rutile SnO2(100) slab in P42/mnm, No. 136, 9.5-Å-thick slab
functional: DFT (PBEsol)
average nearest-neighbour interatomic distance: 2.033 Å
vertical distance between the film's topmost and bottommost nuclei: 9.278 Å
minimum interatomic distance: 2.005 Å

RuCoGaAl(110) slab in P4mm, No. 99, 6.3-Å-thick slab
functional: DFT (PBE)
average nearest-neighbour interatomic distance: 2.493 Å
vertical distance between the film's topmost and bottommost nuclei: 4.470 Å
minimum interatomic distance: 2.409 Å

In2BAs3(100) slab in Imm2, No. 44, 5.9-Å-thick slab
functional: DFT (PBEsol)
average nearest-neighbour interatomic distance: 2.255 Å
vertical distance between the film's topmost and bottommost nuclei: 4.515 Å
minimum interatomic distance: 2.021 Å

MoAl2 in Cmmm, (010) surface, 6.1 Å film
functional: DFT (PBE)
average nearest-neighbour interatomic distance: 2.665 Å
vertical distance between the film's topmost and bottommost nuclei: 4.418 Å
minimum interatomic distance: 2.560 Å

YIn2N3(010) slab in Immm, No. 71, 9.7-Å-thick slab
functional: DFT (PBE)
average nearest-neighbour interatomic distance: 2.334 Å
vertical distance between the film's topmost and bottommost nuclei: 7.243 Å
minimum interatomic distance: 2.306 Å

cuprostibite (Cu2Sb), (001) surface, 12.3-Å-thick slab
functional: DFT (PBE)
average nearest-neighbour interatomic distance: 2.615 Å
vertical distance between the film's topmost and bottommost nuclei: 10.08 Å
minimum interatomic distance: 2.534 Å

CoCuAl3 in P3m1, (11-20) surface, 6.1 Å film
functional: DFT (PBEsol)
average nearest-neighbour interatomic distance: 2.407 Å
vertical distance between the film's topmost and bottommost nuclei: 4.238 Å
minimum interatomic distance: 2.326 Å

hcp Mg in P63/mmc, (0001) surface, 20.6 Å film
functional: DFT (PBEsol)
average nearest-neighbour interatomic distance: 3.164 Å
vertical distance between the film's topmost and bottommost nuclei: 18.06 Å
minimum interatomic distance: 3.158 Å

Hg3Li(0001) slab in P63/mmc, No. 194, 4.8-Å-thick slab
functional: DFT (PBE)
average nearest-neighbour interatomic distance: 3.010 Å
vertical distance between the film's topmost and bottommost nuclei: 2.899 Å
minimum interatomic distance: 3.010 Å

SrRuO3(001) slab in Pnma, No. 62, 5.6-Å-thick slab
functional: DFT (PBE)
average nearest-neighbour interatomic distance: 2.035 Å
vertical distance between the film's topmost and bottommost nuclei: 4.907 Å
minimum interatomic distance: 1.851 Å

hcp Ag in P63/mmc, (0001) surface, 7.3 Å film
functional: DFT (PBE)
average nearest-neighbour interatomic distance: 2.920 Å
vertical distance between the film's topmost and bottommost nuclei: 4.754 Å
minimum interatomic distance: 2.920 Å

rock-salt AgCl in Fm-3m, (001) surface, 14.0 Å film
functional: DFT (PBE)
average nearest-neighbour interatomic distance: 2.784 Å
vertical distance between the film's topmost and bottommost nuclei: 11.39 Å
minimum interatomic distance: 2.756 Å